Q: What does HSE06 give for silicon-site boron (next to 4 Si) in GeSi₂ [P2/m] (12.5% B)?
A: The calculated largest gap near EF is 0.345 eV and the calculated energy of the lowest unoccupied state relative to the highest occupied state is 0.000 eV.

Task: estimate the WC result for the (112̄0) Ga₅PAs₃Sb surface [R3m] (6.1 Å film).
Answer: ionization potential 5.0 eV